Simulation summary

isolated slab with 5 metal-atom layers built from bulk ferroelectric Pca21 Hf$_{0.5}$Zr$_{0.5}$O$_2$ in the (111) orientation, P ∥ c, alternating Hf/Zr planes, 1 H$_2$O(ads)/45 Å² on each face | one-shot HSE06 on r2SCAN+rVV10 orbitals and geometries (remark: not checked against measurements; sensitive to the arrangement of H) | Δ(E$_{vac}$ − E$_{VBM}$) relative to the bare film (bulk VBM, mean of the two faces): -0.03 eV